Computed values

ordered Si1.5Ge0.5C [Imm2, No. 44] | DFT-PBEsol | volume 13.0 Å³ per atom